Computed values

crystal, space group, case, theory, remark, shortest distance between two atoms [Å]
Pd₃Ir, "P2₁/m, #11", -, PBEsol, -, 2.650
Re₂W₅, "C2/m, #12", -, PBEsol, -, 2.661
M'-LuTaO4, P2/c, -, PBEsol, -, 1.876
NbTi₂Zr₂N₅, "C2/m, #12", -, PBEsol, -, 2.108
MoHfAs₄, "Cm, #8", -, PBEsol, -, 2.460
Pb₂P₂S₇, "C2, #5", -, PBEsol, -, 1.996
HfTiGeSi3, C2, -, PBEsol, -, 2.582
Ni2Cu3Al5, Cm, -, PBEsol, -, 2.385
Sb₄SeTe₅, "C2/m, #12", -, PBEsol, -, 2.982
AlGa₂Li₃O₆, "C2/m, #12", -, LDA, -, 1.909
GeSiO₄, "P2₁/c, #14", -, PBEsol, -, 1.756
TaTiSiGe, "Cm, #8", -, PBE, -, 2.558
ZrTiGeSi3, C2, -, PBEsol, -, 2.595
Ga5As4Sb, Cm, -, PBEsol, -, 2.447
K4NaCl5, C2/m, -, PBE, -, 2.969
monoclinic NbTe₂, "C2/m, #12", -, PBEsol, -, 2.660
AlGaS₃, "C2/m, #12", "(001)-oriented surface, 20.3-Å-thick slab", r2SCAN, doubtful, 2.217
Cd₅S₃Se₂, "Cm, #8", -, PBE, -, 2.565
TiZrSiGe, "P2₁/m, #11", -, PBEsol, -, 2.490
PdPtSe₄, "P2₁/c, #14", -, PBEsol, -, 2.416
Co₂Fe₂Mn, "C2/m, #12", -, PBEsol, -, 2.414
GeSiN2O, Cm, -, PBE, -, 1.636
CoPdSi2, P21, -, PBEsol, -, 2.342
Ti₅ZrN₆, "C2/m, #12", -, PBE, -, 2.084